Simulation summary

Sc3Mn2Zn (space group P4/mmm) was studied in HSE06, where its electronic density of states near the Fermi level (within about 0.2 eV) equals 0.626 states/eV per atom, its spin polarization near the Fermi level equals -13.18 % and its max. atomic spin moment m_s equals 4.399 μB.